First-principles data

IrAl in Pm-3m, randomly placed Al atoms on Ir sites, 6.1 per 100 lattice sites, or 12% of the Ir sites, atoms at rest, averaged over directions
functional: LDA + Kubo-Greenwood on PBEsol geometries
remark: not checked against measurements; over 15% unsure, as the sampled cells differ; the extrapolation to zero broadening is over 20% unsure; spin-orbit coupling, which is left out, would probably raise it
residual resistivity ρ_0: 90.5 μΩ cm
concentration-normalised residual resistivity of the defects: 15 μΩ cm per % of sites

molybdenum in No. 229, C atoms randomly occupying interstitial sites, 3.0 per 100 lattice sites, atoms at rest, averaged over directions
functional: PBEsol + Kubo-Greenwood
remark: not checked against measurements
residual resistivity ρ_0: 17.5 μΩ cm
concentration-normalised residual resistivity of the defects: 5.8 μΩ cm per % of sites

titanium in No. 194, C atoms randomly occupying interstitial sites, 6.2 per 100 lattice sites, atoms at rest, averaged over directions
functional: PBEsol + Kubo-Greenwood
remark: not checked against measurements
residual resistivity ρ_0: 86.2 μΩ cm
concentration-normalised residual resistivity of the defects: 14 μΩ cm per % of sites

rhodium metal in No. 225, N atoms randomly occupying interstitial sites, 12.0 per 100 lattice sites, atoms at rest, averaged over directions
functional: PBEsol + Kubo-Greenwood
remark: not checked against measurements
residual resistivity ρ_0: 25.8 μΩ cm
concentration-normalised residual resistivity of the defects: 2.1 μΩ cm per % of sites

nickel disilicide in No. 225, Si randomly substituted for Ni, 12.1 per 100 lattice sites, or 36% of the Ni sites, atoms at rest, averaged over directions
functional: LDA + Kubo-Greenwood on PBEsol geometries
remark: not checked against measurements; the lattice partly rebuilt itself on relaxing; a cell changed shape, which a film might not allow
residual resistivity ρ_0: 108 μΩ cm
concentration-normalised residual resistivity of the defects: 8.9 μΩ cm per % of sites

nickel monoaluminide in No. 221, C atoms randomly occupying interstitial sites, 6.1 per 100 lattice sites, begun on the site that a learned potential chose, atoms at rest, averaged over directions
functional: LDA + Kubo-Greenwood on PBEsol geometries
remark: not checked against measurements; the interstitials may not be on their most stable site; another site could change it twofold or more; many interstitials left their starting site
residual resistivity ρ_0: 86.2 μΩ cm
concentration-normalised residual resistivity of the defects: 14 μΩ cm per % of sites

yttrium monosilicide in No. 63, randomly distributed Y vacancies, 6.2 per 100 lattice sites, or 12% of the Y sites, atoms at rest, averaged over directions
functional: LDA + Kubo-Greenwood on PBEsol geometries
remark: not checked against measurements
residual resistivity ρ_0: 160 μΩ cm
concentration-normalised residual resistivity of the defects: 26 μΩ cm per % of sites

amorphous Cu80Al20, melt-quenched, atoms at rest
functional: r2SCAN + Kubo-Greenwood on PBEsol geometries
remark: this method missed its lab check on glasses; one sample is partly crystalline; a learned potential made the glass
residual resistivity: 38.8 μΩ cm

Ru2Si in No. 62, Ru randomly substituted for Si, 6.2 per 100 lattice sites, or 19% of the Si sites, atoms at rest, averaged over directions
functional: PBEsol + Kubo-Greenwood
remark: not checked against measurements
residual resistivity ρ_0: 137 μΩ cm
concentration-normalised residual resistivity of the defects: 22 μΩ cm per % of sites

trichromium silicide in No. 223, randomly distributed Si vacancies, 6.2 per 100 lattice sites, or 25% of the Si sites, atoms at rest, averaged over directions
functional: PBEsol + Kubo-Greenwood
remark: not checked against measurements; the extrapolation to zero broadening is over 20% unsure
residual resistivity ρ_0: 49.9 μΩ cm
concentration-normalised residual resistivity of the defects: 8.0 μΩ cm per % of sites

hafnium mononitride in No. 225, Si randomly substituted for Hf, 5.8 per 100 lattice sites, or 12% of the Hf sites, atoms at rest, averaged over directions
functional: PBEsol + Kubo-Greenwood
remark: not checked against measurements
residual resistivity ρ_0: 56.7 μΩ cm
concentration-normalised residual resistivity of the defects: 9.8 μΩ cm per % of sites

ditantalum nitride in No. 164, H randomly substituted for N, 12.1 per 100 lattice sites, or 36% of the N sites, atoms at rest, averaged over directions
functional: PBEsol + Kubo-Greenwood
remark: not checked against measurements; a cell changed shape, which a film might not allow
residual resistivity ρ_0: 124 μΩ cm
concentration-normalised residual resistivity of the defects: 10 μΩ cm per % of sites

a-NiSi, melt-quenched, atoms at rest
functional: PBEsol + Kubo-Greenwood
remark: the same calculation in r2SCAN missed its lab check on glasses; a learned potential made the glass
residual resistivity: 161 μΩ cm

platinum silicide in No. 62, O atoms randomly occupying interstitial sites, 12.0 per 100 lattice sites, atoms at rest, averaged over directions
functional: PBEsol + Kubo-Greenwood
remark: not checked against measurements; the perfect host distorts too; part may come from the host's own distortion; the lattice partly rebuilt itself on relaxing; a cell changed shape, which a film might not allow; not fully relaxed
residual resistivity ρ_0: 270 μΩ cm
concentration-normalised residual resistivity of the defects: 22 μΩ cm per % of sites

tantalum metal in No. 229, Al randomly substituted for Ta, 3.0 per 100 lattice sites, atoms at rest, averaged over directions
functional: r2SCAN + Kubo-Greenwood on PBEsol geometries
remark: not checked against measurements
residual resistivity ρ_0: 15.8 μΩ cm
concentration-normalised residual resistivity of the defects: 5.3 μΩ cm per % of sites

niobium trialuminide in No. 139, Nb randomly substituted for Al, D022 structure, 12.0 per 100 lattice sites, or 16% of the Al sites, atoms at rest, averaged over directions
functional: PBEsol + Kubo-Greenwood
remark: not checked against measurements; may be somewhat high, as the method gives the perfect crystal a resistivity too; the host has few or slow carriers, so it may be off severalfold
residual resistivity ρ_0: 238 μΩ cm
concentration-normalised residual resistivity of the defects: 20 μΩ cm per % of sites

TiN in Fm-3m, randomly placed Si atoms on Ti sites, 12.0 per 100 lattice sites, or 24% of the Ti sites, atoms at rest, averaged over directions
functional: LDA + Kubo-Greenwood on PBEsol geometries
remark: not checked against measurements
residual resistivity ρ_0: 113 μΩ cm
concentration-normalised residual resistivity of the defects: 9.4 μΩ cm per % of sites

titanium monocarbide in No. 225, O randomly substituted for C, 12.0 per 100 lattice sites, or 24% of the C sites, atoms at rest, averaged over directions
functional: r2SCAN + Kubo-Greenwood on PBEsol geometries
remark: not checked against measurements
residual resistivity ρ_0: 57.9 μΩ cm
concentration-normalised residual resistivity of the defects: 4.8 μΩ cm per % of sites

a-ZrAl, melt-quenched, atoms at rest
functional: r2SCAN + Kubo-Greenwood on PBEsol geometries
remark: this method missed its lab check on glasses; a learned potential made the glass
residual resistivity: 192 μΩ cm

tantalum mononitride in No. 187, H randomly substituted for N, 5.9 per 100 lattice sites, or 12% of the N sites, atoms at rest, averaged over directions
functional: PBEsol + Kubo-Greenwood
remark: not checked against measurements; over 15% unsure, as the sampled cells differ; unreliable and perhaps mostly an artifact, as the method gives even the perfect crystal a sizable resistivity; the host has few or slow carriers, so it may be off severalfold
residual resistivity ρ_0: 634 μΩ cm
concentration-normalised residual resistivity of the defects: 110 μΩ cm per % of sites

Al3Ni2 in No. 164, randomly distributed Al vacancies, 3.0 per 100 lattice sites, or 5% of the Al sites, atoms at rest, averaged over directions
functional: r2SCAN + Kubo-Greenwood on PBEsol geometries
remark: not checked against measurements; over 15% unsure, as the sampled cells differ
residual resistivity ρ_0: 40.7 μΩ cm
concentration-normalised residual resistivity of the defects: 14 μΩ cm per % of sites

iridium in No. 225, Al randomly substituted for Ir, 12.0 per 100 lattice sites, atoms at rest, averaged over directions
functional: PBEsol + Kubo-Greenwood
remark: not checked against measurements; spin-orbit coupling, which is left out, would probably raise it
residual resistivity ρ_0: 51.1 μΩ cm
concentration-normalised residual resistivity of the defects: 4.3 μΩ cm per % of sites

tantalum monocarbide in No. 225, randomly distributed C vacancies, 5.8 per 100 lattice sites, or 12% of the C sites, atoms at rest, averaged over directions
functional: LDA + Kubo-Greenwood on PBEsol geometries
remark: not checked against measurements
residual resistivity ρ_0: 79.8 μΩ cm
concentration-normalised residual resistivity of the defects: 14 μΩ cm per % of sites

rhodium aluminide in No. 221, N atoms randomly occupying interstitial sites, 11.8 per 100 lattice sites, atoms at rest, averaged over directions
functional: PBEsol + Kubo-Greenwood
remark: not checked against measurements; a cell changed shape, which a film might not allow; not fully relaxed
residual resistivity ρ_0: 196 μΩ cm
concentration-normalised residual resistivity of the defects: 17 μΩ cm per % of sites